Calculated properties

r²SCAN on r²SCAN+rVV10 geometries gives a C atom (in C2H6N; bonded to 3 H and N; one of 2 alike) of the adsorbed product of the step SiMe3(NMe2) → SiMe3* + NMe2* on bare α-Al2O3(0001) (coverage 0.73 per nm²) (remark: the product may have lower forms) a Bader charge of C (ground state) of 0.38 e, a Bader charge of C (with the core hole, counting its charge) of -0.75 e and an adsorbate's gain of Bader electrons with the core hole (which overstates the charge transfer) of 0.09.

r²SCAN on HSE06 geometries gives Si_N in AlN (charge +1, spin 1, about Cs symmetry, nucleus: Al with 4 N at 1.86 to 2.27 Å and 1 Si at 2.41 Å, 2.41 Å from the atom with the most spin) (remark: the isotropic part lacks core polarization) an isotropic ²⁷Al hyperfine coupling a of -4.72 MHz and an axial ²⁷Al hyperfine coupling b (A∥ = a + 2b) of 6.77 MHz.

r²SCAN+rVV10 predicts that an unsupported (011) nanosheet comprising 8 cationic layers of m-HfO2 (P21/c) (exchange of one O for 2 F on both faces, 2 per face per 37 Å² cell) (remark: not checked against measurements) has a mean bond length of O bound to 3 cations (at the surface) of 2.08 Å and a mean Bader charge of O bound to 3 cations (at the surface) of -1.30 e.

ωB97M-V//ωB97X-D3(BJ) predicts that the post-reaction complex for the gas-phase ligand metathesis IrCl3 + Al(CH3)3 → Ir(CH3)Cl2 + Al(CH3)2Cl (triplet spin state) (remark: not checked against measurements; strong spin-orbit coupling is left out) has an enthalpy at 298 K relative to the separated reactants of -283.4 kJ/mol.

B2GP-PLYP-D3(BJ)//ωB97X-D3(BJ) predicts that gaseous WHCl3 (name: trichlorohydridotungsten) (remark: the singlet is spin-contaminated, so the true gap is probably about twice this) has an electronic energy of the singlet relative to the triplet of 0.35 eV.

optB88-vdW//rev-vdW-DF2 predicts that the reaction Co(EtCp)2* → Co(cyclo[C(CHCH3)CHCHCHCH])(EtCp)* + H* on Co(0001) (remark: this method puts whole depositions too far uphill) has a reaction energy (each species adsorbed separately) of -0.48 eV.

DFT (LDA) gives the 4-formula-unit perovskite SrTiO3 cell containing 1 Bi and 1 Na in place of Sr atoms (lowest-energy configuration found, zero stress, space group Pm, pseudocubic axes a ≤ b ≤ c, single-domain response at 0 K and constant strain) (remark: the same calculation in r2SCAN+rVV10 missed its lab check; the cell is polar, so this may be a frozen ferroelectric's response; omits the quantum motion that keeps real SrTiO3 non-polar) a permittivity between fields of ±1 MV/cm (along b) of 125, a polarization induced by 1 MV/cm (along b) of 10.99 μC/cm² and an energy density stored at 1 MV/cm (along b) of 5.49 J/cm³.

PBEsol ΔSCF on r²SCAN+rVV10 geometries gives a surface Ru atom (bonded to H, 6 Al and 4 Ru, and to C and Pt of the adsorbate; 0.2 Å above the adsorbate-free surface's top heavy atom) beside reacted Pt(MeCp)Me3 (split into C8H12Pt (on Al and Ru), CH3 (on Al and Ru) and H (on Ru)) on clean RuAl(110) surface (areal coverage of 1.00 per square nanometer) (remark: its lab check passed, but had no case like this; its calibration, in a metal, may not carry over; other products may be lower) a core-level Ru 3d5/2 binding energy (from the Fermi level, calibrated to one measured line) of 279.23 eV.

rev-vdW-DF2 gives cyclo[CH2CH2CH2CHCH]/TaSi2(10-12) adsorption system (Si-terminated surface) a zero-point energy change on adsorption of 0.02 eV, a net Bader charge on the adsorbate of -1.23 e, a work function change on adsorption (one adsorbate per 1.53 nm²) of -0.46 eV and a highest harmonic wavenumber of the adsorbate of 3009 cm-1.

r²SCAN-D4//ωB97X-D3(BJ) predicts that the Au⁺ + Cl + 2e⁻ channel of gas-phase AuCl electron ionization (remark: not checked against measurements) has a thermochemical threshold energy at 0 K of 12.65 eV.

rev-vdW-DF2 gives Cl substituting for Si at the coincidence interface of Pnma NiSi(010) with two sheets of graphene (one solute atom per 1.13 nm², matched at 4:21 surface cells, rotated by 12.6°, graphene strained by 2.4% and 1%) (remark: not checked against measurements; an idealized interface, with no sites tried inside the graphene; the solute relaxes over 1 Å off that site) a segregation energy from a substitutional site in bulk NiSi (negative if bound) (most stable site) of -3.32 eV.

DFT (PBEsol) predicts that aluminum–gallium co-doped tetragonal Hf0.5Zr0.5O2 (P42/nmc), on 6.25% and 6.25% of cation sites respectively, with 3.12% of O sites vacant as compensation (0 GPa, Hf14Zr14Al2Ga2O62 quasirandom supercell, single configuration) (remark: the same calculation in r2SCAN+rVV10 missed its lab check; the polar phase is strongly distorted; the tetragonal cell is distorted, and is tetragonal only on average) has an energy relative to the polar Pca21 phase of -29.6 meV per formula unit.

transition-state theory on optB88-vdW//r²SCAN+rVV10 gives the reaction [C6H6N]* + Mo(NtBu)2(NMe2)2 → NMe2* + [C6H6N]Mo(NtBu)2(NMe2) (Mo(NtBu)2(NMe2)2 = bis(tert-butylimido)bis(dimethylamido)molybdenum) at a full inhibitor layer of aniline (bound by aniline → C6H6N* + ½ H2; 4.5 per nm²) on clean TiN(100) surface (at a gas pressure of 10 Pa, in a 1.78 nm² simulation cell) (remark: not checked against measurements; from a constrained structure, not a true saddle; its electronic state is in doubt; with estimated vibrations) a log10 of the rate constant of the reaction from the adsorbed state in s⁻¹ (250 °C) of -49.4.

DFT (PBEsol) gives V_Ta-mediated Cu_Ta diffusion in Ta [Im-3m, cubic] (path: the lowest for long-range travel) (remark: this method missed its lab check) a migration barrier at a hydrostatic volume change of -1.5% of 1.096 eV, a migration barrier at a hydrostatic volume change of +1.5% of 1.009 eV, a migration barrier at -2% biaxial strain in the (110) plane in the most favourable orientation of 1.083 eV, a migration barrier at +2% biaxial strain in the (110) plane in the most favourable orientation of 0.973 eV, a migration barrier at -1% strain under uniaxial stress along [100] in the most favourable orientation of 1.067 eV and a migration barrier at +1% strain under uniaxial stress along [100] in the most favourable orientation of 1.055 eV.

r²SCAN with a full core hole gives an O atom (neighbours In at 2.04 Å (which has 5 O), In at 2.10 Å (5 O), In at 2.11 Å (6 O)) in amorphous InGaZnO4 of low density (5.53 g/cm³) (defect-free, quenched sample 2, 1 eV broadening, energy scale calibrated to ZnO's measured peak) (remark: not checked against measurements; a learned potential made the glass) a peak cross-section of the O K-edge absorption (1st of 3 peaks) of 1.35 Mb, a peak cross-section of the O K-edge absorption (2nd of 3 peaks) of 0.55 Mb and a peak cross-section of the O K-edge absorption (3rd of 3 peaks) of 0.65 Mb.

PBEsol + dilute-defect thermodynamics predicts that Al_Pd in PdAl [P213, cubic] (remark: not checked against measurements) has an effective formation energy at low temperature (stoichiometric crystal) of 1.60 eV.

DFT (PBEsol) gives Nb on Rh's site at the 1/2⟨110⟩ 60° dislocation in Rh [Fm-3m] (Burgers vector 1/2⟨110⟩, line along ⟨110⟩, glide plane (111), one defect per 8.0 Å of line) a distance from Nb to its nearest atom (in the bulk) of 2.65 Å and a Löwdin charge of Nb (in the bulk) of 0.25 e.

r²SCAN+rVV10//rev-vdW-DF2 predicts that the bond scission of adsorbed CH2CHCHCH2O that gives CH2CHCHCH2* and O* on iridium (211) (remark: not checked against measurements) has a reaction energy (each species adsorbed separately) of -0.86 eV.

r²SCAN-D4//ωB97X-D3(BJ) predicts that the protonolysis reaction NbF5 + HN(CH3)2 → Nb(N(CH3)2)F4 + HF in the gas phase (remark: the same calculation in ωB97M-V missed its lab check on transition metals' reaction enthalpies) has a reaction enthalpy at 298 K of 46.9 kJ/mol.

DFT (r2SCAN) predicts that polar o-HfO2 with 6.25% of the cations replaced by Si (+2% biaxial strain relative to the polar phase's (001) plane, lowest-energy orientation for this phase, one Hf30Si2O64 SQS cell) (remark: not checked against measurements) has an energy relative to the monoclinic film of 63.4 meV per formula unit.

HSE06 on r²SCAN+rVV10 geometries predicts that wurtzite AlN with 16.7% B on the cation sublattice ((0001)-oriented film at +3% biaxial strain, single Al40B8N48 special quasirandom structure) (remark: this method missed its lab check) has a calculated band gap (counting any defect levels) of 4.57 eV.

r²SCAN+rVV10 predicts that a loss peak (mostly the Si-H stretch of SiH2 bonded to two Si) in the infrared difference spectrum (after less before, reacting groups only, field normal to the surface, 20 cm-1 line width) of the step H* + H* → H2(g) (with one atom from each of two neighbouring top atoms that aren't dimerised (SiH-H and GeH-H); each site atom also has an outer H) on H:Si(001)-2×1 (supercell cross-section 2.4 nm²) (remark: not checked against measurements; this method's intensities are noisy on Si and Ge, and weak ones by twofold or more; the product may have lower forms) has an infrared intensity lost (per cell, as that of one line of the same height) of 10 km/mol.

DFT (PBEsol) gives C [Fd-3m, cubic] (pure shear stress on the (111) plane in the [11-2] direction) (remark: not checked against measurements) an engineering shear strain at the peak stress of 33.2 %.

CCSD(T)//PBE0-D3(BJ) predicts that the gas-phase reaction WI5 → WI4 + I has a bond dissociation enthalpy at 298 K of 118.7 kJ/mol.

DFT (r2SCAN) gives the O_i-As_Si associate in 4H-SiC [P63mc, hexagonal] (4H host, complex of charge +1 spanning the Si site (4 C atoms 1.88–1.89 Å away) and the C site (4 Si atoms 1.88–1.90 Å away)) a Bader charge of Si (mean over 2 atoms 3.5 Å from the defect's centre) of 2.73 e, a Bader charge of C (one atom 3.6 Å from the defect's centre) of -2.75 e, a Bader charge of C (one atom 3.7 Å from the defect's centre) of -2.70 e and a Bader charge of Si (one atom 4.1 Å from the defect's centre) of 2.71 e.

r²SCAN+rVV10 predicts that the reaction N (adatom) + Ge (top layer) → N (top layer) + Ge (adatom) (an adatom's exchange into the top layer) on clean Ge(001) 2×1 (periodic surface cell, 2.56 nm²) has a zero-point correction to the activation barrier (from an intermediate) of -0.03 eV and a zero-point correction to the reaction energy of 0.00 eV.

DFT (r2SCAN) gives an O atom (bonded to 3 In and 1 Zn; 3.67 Å from the defect) at an O vacancy holding one H (charge -1; as H on metal; the missing O was bonded to 1 In and 2 Ga; nearest metals Zn at 1.7 Å, In at 1.8 Å, In at 2.3 Å, In at 2.4 Å and Ga at 3.5 Å) in amorphous phase of In-Ga-Zn-O with 4:1:1 cation stoichiometry (remark: such values missed their lab check; a learned potential made the glass; metals trap two of the electrons, and in HSE06 such forms are almost never as stable as charge +1) a quadrupole coupling C_Q of ¹⁷O of 2.12 MHz and a field-gradient asymmetry η of 0.36.

RPBE//rev-vdW-DF2 gives the bond scission of adsorbed CH3CCH that gives CH2CCH* and H* on copper (111) (remark: not checked against measurements) a reaction energy (each species adsorbed separately) of 0.92 eV.

rev-vdW-DF2//r²SCAN+rVV10 gives the etch step *MoOF2 + *F → MoOF3(g) (the Mo is an adatom, and takes F from the terrace) on Mo(110) with 3.6 F per nm² on its terrace (1.12 nm² cell) (remark: not checked against measurements; the open-shell product is less sure) an overall barrier (largest rise from any state to a later one, desorption included) of 4.28 eV.

ωB97M-V//r²SCAN+rVV10 gives the reaction N-H* + Hf(NMe2)4 → N-Hf(NMe2)3* + HNMe2 (first ligand exchange) on β-Si3N4(0001) with 6.0 NH2 and 6.0 NH per nm² (1.50 nm² cell) (remark: not checked against measurements) an adsorption energy before reaction (negative if bound) of -0.96 eV, a reaction energy (from the separated reactants to the separated products) of -0.79 eV, a reaction energy (from the separated reactants to the adsorbed products, before desorption) of -0.90 eV and a desorption energy of the gaseous product of 0.10 eV.

r²SCAN+rVV10 gives tetragonal (P42/nmc) Hf0.5Zr0.5O2:Ga with Ga at a cation-site fraction of 6.25% and compensating V_O at an O-site fraction of 1.56% (-2% biaxial strain relative to the polar phase's (001) plane, lowest-energy orientation for this phase, one Hf15Zr15Ga2O63 SQS cell) (remark: the tetragonal cell is distorted, and is tetragonal only on average) a mean Born effective charge of Ga of 3.29 e, a mean Born effective charge of Hf of 5.20 e, a mean Born effective charge of Zr of 5.34 e and a mean Born effective charge of O of -2.61 e.

CCSD(T)//ωB97X-D3(BJ) gives the reaction GeBr4(g) + e⁻ → GeBr3⁻(g) + Br(g) (remark: not checked against measurements) a thermochemical threshold energy at 0 K of -0.78 eV.